Simulation summary

CsK₂Sb(110) surface (space group Fm3̄m), 12.1 Å thick film
functional: SCAN+rVV10
CBM depth below vacuum: 1.98 eV
experimental value: CsK2Sb (Fm-3m): electron affinity 1.1 eV

Ga₆Al₂As₇Sb (space group Pmm2), sulfur replacing arsenic (site 3 of 4), 1/14 substitution
functional: LDA
remark: doubtful: it includes the strain energy of another functional's geometry
substitution energy: 0.15 eV

V₁₀Mo(100) surface (space group C2/m), 5.3 Å thick film
functional: LDA
E_vac − E_F: 3.91 eV

InGa₂As₃(100) surface (space group C2), 12.3 Å thick film
functional: HSE06
CBM depth below vacuum: 3.81 eV

TiSnS3Se, neutral Sn-on-Ti antisite (next to 4 S and 2 Se) in a sheet, 36-atom cell
functional: GAM
remark: doubtful
CBM depth below vacuum: 5.52 eV

Ca₂Pd₂Au₃(001) surface (space group C2/m), 6.4 Å thick film
functional: r2SCAN
γ_surf: 1.17 J m⁻²

PtV₂Se₆ (space group C2/m), 2D slab, 1 ML
functional: PBEsol
DOS near E_F (about ±0.2 eV): 0.387 states/eV per atom
spin polarization near the Fermi level: 12.95 %
maximum atom-resolved spin moment: 0.989 μ_B

Ca₂Rh₄InGa₃ (space group C222), lanthanum replacing calcium, 1/6 substitution
functional: r2SCAN+SOC
DOS near E_F (about ±0.4 eV): 0.406 states/eV per atom

hexagonal YH₃O₃(101̄0) surface, 10.8 Å thick film
functional: WC
remark: doubtful: it includes the strain energy of another functional's geometry
γ_surf: 0.32 J m⁻²

L12 Fe₃Ge, zinc replacing germanium, 1/8 substitution
functional: r2SCAN
DOS near E_F (about ±0.4 eV): 0.469 states/eV per atom
spin polarization near the Fermi level: -6.23 %
total spin magnetic moment of the cell: 58.9 μ_B
maximum atom-resolved spin moment: 2.569 μ_B

Co₃PtAl₄ (space group Im3̄m)
functional: r2SCAN
calculated band gap: 0.00 eV

CuIn (space group C2/m), mercury replacing indium (next to 6 Cu and 6 In), 1/15 substitution
functional: LDA
remark: doubtful: it includes the strain energy of another functional's geometry
substitution energy: -0.50 eV

Cs₂TlVSe₄(001) surface (space group I4̄2m), 11.5 Å thick film
functional: optPBE-vdW
ionisation energy: 4.86 eV

ordered MgS₀.₅Se₀.₅ (space group Pmmn)
functional: optB86b-vdW
calculated band gap: 2.00 eV

LaGaSe2 (space group Pmn21), neutral La vacancy, 32-atom cell
functional: TM
calculated widest band gap in the vicinity of the Fermi level: 0.907 eV
calculated HOMO-LUMO energy gap ΔE_HL: 0.000 eV

Sc₈Ta (space group I4/mmm)
functional: PET-MAD-S 1.6 (machine-learned potential)
Hill shear modulus: 18.55 GPa
Hill-averaged Young's modulus: 49.36 GPa
elastic constant C11: 83.47 GPa
elastic constant C12: 16.93 GPa
elastic constant C13: 44.78 GPa
elastic constant C33: 56.71 GPa

theta-TaN, titanium replacing tantalum, 1/18 substitution
functional: HSE06
DOS near E_F (about ±0.4 eV): 0.162 states/eV per atom

AuAg₄(110) surface (space group I4/mmm), 8.1 Å thick film
functional: r2SCAN+SOC
remark: doubtful
DOS near E_F (about ±0.2 eV): 0.303 states/eV per atom

BaCaAg₂S₂F₂ (space group P4mm)
functional: r2SCAN
atomic volume: 19.1 Å^3/atom

Al₈P₃As₂Sb₃ (space group Cm), germanium replacing arsenic (site 1 of 2), 1/4 substitution
functional: PBEsol
calculated widest band gap in the vicinity of the Fermi level: 0.453 eV
calculated HOMO-LUMO energy gap ΔE_HL: 0.000 eV

Ga₇AlTe₄Se₄ (space group P3m1), germanium replacing gallium (site 5 of 7), 1/21 substitution
functional: rVV10
substitution energy: 1.05 eV

Ba₂ScSnO₆ (space group Fm3̄m), neutral hydrogen in an interstitial position, simulation box of 30 atoms
functional: PBEsol
DOS near E_F (about ±0.4 eV): 0.603 states/eV per atom

cubic CaSiO₃ perovskite (space group Pm3̄m), palladium replacing calcium, 25% Pd substitution
functional: r2SCAN
total spin magnetic moment of the cell: 2 μ_B
maximum atom-resolved spin moment: 1.333 μ_B

V₂Pd₂C (space group R3̄m), neutral boron in an interstitial position, 35-atom cell, μ_i = μ_i(pure element)
functional: PET-OMAD-S (machine-learned potential)
E_form: -0.10 eV